Computed values

Q: What does PBE0-D3(BJ)//ωB97X-D3(BJ) give for the dipolar dissociation (DD) channel e⁻ + AsFCl2 → F⁻ + [AsCl2]⁺ + e⁻ (gas phase) (remark: not checked against measurements)?
A: The 0 K thermochemical threshold energy is 9.83 eV.

Task: estimate the CCSD(T)//ωB97X-D3(BJ) result for F⁻ production by DEA to gas-phase POF2 with POF as the neutral fragment (remark: not checked against measurements).
Answer: 0 K thermochemical threshold energy -0.18 eV

Q: What does CCSD(T)//ωB97X-D3(BJ) give for the gas-phase ion-pair formation e⁻ + AlMe2(tBu) → AlMe2⁻ + tBu⁺ + e⁻ (remark: not checked against measurements)?
A: The 0 K thermochemical threshold energy is 8.84 eV.

Task: estimate the PBE0-D3(BJ)//ωB97X-D3(BJ) result for the gas-phase dissociative electron attachment e⁻ + B(SMe)3 → B(SMe)2 + SMe⁻ (remark: not checked against measurements).
Answer: 0 K thermochemical threshold energy 2.43 eV

Task: estimate the B2GP-PLYP-D3(BJ)//ωB97X-D3(BJ) result for the dipolar dissociation (DD) channel e⁻ + RhHF2 → H⁻ + [RhF2]⁺ + e⁻ (gas phase) (remark: not checked against measurements).
Answer: 0 K thermochemical threshold energy 12.23 eV

Q: What does B2GP-PLYP-D3(BJ)//ωB97X-D3(BJ) give for the gas-phase dissociative electron attachment e⁻ + CF3CF2CHF2 → n-C3F7 + H⁻ (parent molecule: 1,1,1,2,2,3,3-heptafluoropropane) (remark: not checked against measurements)?
A: The 0 K thermochemical threshold energy is 3.74 eV.

Q: What does ωB97M-V//ωB97X-D3(BJ) give for the dipolar dissociation (DD) channel e⁻ + RuF3(NH2) → F⁻ + [RuF2(NH2)]⁺ + e⁻ (gas phase) (remark: not checked against measurements; a ground state's spin is unsure)?
A: The 0 K thermochemical threshold energy is 8.95 eV.

Q: What does ωB97M-V//ωB97X-D3(BJ) give for the gas-phase dissociative ionization e⁻ + Ta(NtBu)(NEt2)3 → Ta(NtBu)(NEt2)2 + NEt2⁺ (rearranged) + 2 e⁻ (remark: not checked against measurements)?
A: The 0 K thermochemical threshold energy is 9.08 eV.

Q: What does B2GP-PLYP-D3(BJ)//ωB97X-D3(BJ) give for the gas-phase dissociative electron attachment e⁻ + InCl3(OMe2) → InCl3⁻ + Me2O (remark: not checked against measurements)?
A: The 0 K thermochemical threshold energy is -1.34 eV.

Q: What does r2SCAN-D4//ωB97X-D3(BJ) give for the gas-phase dissociative electron attachment e⁻ + TaHF4 → TaHF3 + F⁻ (remark: not checked against measurements)?
A: The 0 K thermochemical threshold energy is 2.88 eV.

Q: What does B2GP-PLYP-D3(BJ)//ωB97X-D3(BJ) give for the electron-induced loss of a singly charged iodine cation from gas-phase TeI4 leaving neutral TeI3 and 2 free electrons (remark: not checked against measurements)?
A: The 0 K thermochemical threshold energy is 11.42 eV.

Task: estimate the ωB97M-V//ωB97X-D3(BJ) result for electron-impact cracking of MoSF3 gas to MoF3⁺ + S + 2e⁻ (remark: not checked against measurements).
Answer: 0 K thermochemical threshold energy 13.16 eV

Q: What does CCSD(T)//ωB97X-D3(BJ) give for the gas-phase dissociative ionization e⁻ + SeHPh → SePh⁺ + H + 2 e⁻ (remark: not checked against measurements)?
A: The 0 K thermochemical threshold energy is 11.38 eV.

Q: What does B2GP-PLYP-D3(BJ)//ωB97X-D3(BJ) give for the gas-phase electron-impact dissociative ionization W(CO)3(NH3) + e⁻ → CO⁺ + W(CO)2(NH3) + 2e⁻ (remark: not checked against measurements)?
A: The 0 K thermochemical threshold energy is 17.19 eV.

Task: estimate the r2SCAN-D4//ωB97X-D3(BJ) result for the gas-phase ion-pair formation e⁻ + GaPhCl2 → GaCl2⁻ + Ph⁺ + e⁻ (remark: not checked against measurements).
Answer: 0 K thermochemical threshold energy 8.70 eV

Task: estimate the B2GP-PLYP-D3(BJ)//ωB97X-D3(BJ) result for electron-impact cracking of SiCl(OH)3 gas to Si(OH)3⁺ + Cl + 2e⁻ (remark: not checked against measurements).
Answer: 0 K thermochemical threshold energy 11.68 eV

Task: estimate the B2GP-PLYP-D3(BJ)//ωB97X-D3(BJ) result for the electron-induced loss of a singly charged fluorine cation from gas-phase CrF3 leaving neutral CrF2 and 2 free electrons (remark: not checked against measurements).
Answer: 0 K thermochemical threshold energy 21.91 eV

Task: estimate the r2SCAN-D4//ωB97X-D3(BJ) result for the gas-phase dissociative electron attachment e⁻ + GaF3(NHMe2) → GaF2(NHMe2) + F⁻ (remark: not checked against measurements).
Answer: 0 K thermochemical threshold energy 2.31 eV

Task: estimate the B2GP-PLYP-D3(BJ)//ωB97X-D3(BJ) result for the electron-induced loss of a singly charged oxygen cation from gas-phase ZrO2 leaving neutral ZrO and 2 free electrons (remark: not checked against measurements; a ground state's spin is unsure).
Answer: 0 K thermochemical threshold energy 20.17 eV

Task: estimate the ωB97M-V//ωB97X-D3(BJ) result for the gas-phase dissociative electron attachment e⁻ + SnH3(SiMe3) → SnH2(SiMe3)⁻ + H (remark: not checked against measurements).
Answer: 0 K thermochemical threshold energy 1.27 eV

Task: estimate the B2GP-PLYP-D3(BJ)//ωB97X-D3(BJ) result for the dipolar dissociation (DD) channel e⁻ + InH(OH) → H⁻ + [In(OH)]⁺ + e⁻ (gas phase) (remark: not checked against measurements).
Answer: 0 K thermochemical threshold energy 9.37 eV

Task: estimate the r2SCAN-D4//ωB97X-D3(BJ) result for the gas-phase dissociative electron attachment e⁻ + Mo(iPr)F5 → Mo(iPr)F4⁻ + F (remark: not checked against measurements).
Answer: 0 K thermochemical threshold energy 1.38 eV

Task: estimate the CCSD(T)//ωB97X-D3(BJ) result for the gas-phase dissociative ionization e⁻ + SeO2Cl → SeO2 + Cl⁺ + 2 e⁻ (remark: not checked against measurements).
Answer: 0 K thermochemical threshold energy 13.35 eV

Task: estimate the CCSD(T)//ωB97X-D3(BJ) result for the electron-induced loss of a singly charged oxygen cation from gas-phase ScO(OH) leaving neutral Sc(OH) and 2 free electrons (remark: not checked against measurements).
Answer: 0 K thermochemical threshold energy 20.05 eV

Q: What does r2SCAN-D4//ωB97X-D3(BJ) give for the gas-phase ion-pair formation e⁻ + SnMe2(NH2) → SnMe(NH2)⁺ + CH3⁻ + e⁻ (remark: not checked against measurements)?
A: The 0 K thermochemical threshold energy is 9.19 eV.

Task: estimate the r2SCAN-D4//ωB97X-D3(BJ) result for the appearance of Ni⁺ from gas-phase NiBr under electron impact (co-products: Br + 2 e⁻) (remark: not checked against measurements; includes a large, rough spin-orbit shift).
Answer: 0 K thermochemical threshold energy 11.61 eV

Q: What does ωB97M-V//ωB97X-D3(BJ) give for the gas-phase dissociative ionization e⁻ + SnMeI2 → SnMeI + I⁺ + 2 e⁻ (remark: not checked against measurements)?
A: The 0 K thermochemical threshold energy is 11.67 eV.

Q: What does ωB97M-V//ωB97X-D3(BJ) give for the electron-induced loss of a singly charged hydrogen cation from gas-phase SiH(NH2)3 leaving neutral Si(NH2)3 and 2 free electrons (remark: not checked against measurements)?
A: The 0 K thermochemical threshold energy is 17.54 eV.

Task: estimate the ωB97M-V//ωB97X-D3(BJ) result for the gas-phase dissociative ionization e⁻ + NbOCl → NbO + Cl⁺ + 2 e⁻ (remark: not checked against measurements).
Answer: 0 K thermochemical threshold energy 17.55 eV

Task: estimate the B2GP-PLYP-D3(BJ)//ωB97X-D3(BJ) result for the gas-phase dissociative ionization e⁻ + GaH2 → GaH + H⁺ + 2 e⁻ (remark: not checked against measurements).
Answer: 0 K thermochemical threshold energy 15.21 eV

Q: What does CCSD(T)//ωB97X-D3(BJ) give for the gas-phase dissociative ionization e⁻ + Mg(NH2) → Mg + NH2⁺ + 2 e⁻ (remark: not checked against measurements)?
A: The 0 K thermochemical threshold energy is 13.05 eV.

Task: estimate the r2SCAN-D4//ωB97X-D3(BJ) result for Br⁻ production by DEA to gas-phase CBr3I with CBr2I as the neutral fragment (remark: not checked against measurements).
Answer: 0 K thermochemical threshold energy -1.26 eV